Computed values

We ran r2SCAN on Ru substituted for Ti at the (011) twin boundary in TiSi2 (C54 structure) (areal solute density 0.88 atoms/nm², lattice parameters ordered a < b < c) (remark: the solute's site lies off the boundary plane) and found that its shortest Ru–Si interatomic distance is 2.46 Å, its Bader partial charge on the Ru solute is -0.71 e and its expansion normal to the boundary relative to the clean boundary is -0.02 Å.